First-principles data

According to HSE06 ΔSCF on r²SCAN geometries, an O atom (neighbours Ga at 1.89 Å (which has 4 O), Ga at 1.91 Å (4 O), Zn at 2.08 Å (4 O), Zn at 2.14 Å (4 O); 2.8 Å from the defect) at an O vacancy (charge 0; the missing O was bonded to 2 Ga and 1 Zn; nearest metals Ga at 1.3 Å, Zn at 1.9 Å, Ga at 2.5 Å, Ga at 3.1 Å and Zn at 3.4 Å) in am-InGaZnO₄ (remark: not checked against measurements; a learned potential made the glass) has a core-level O 1s binding-energy shift (relative to its element's mean in the defect-free film) of 1.08 eV.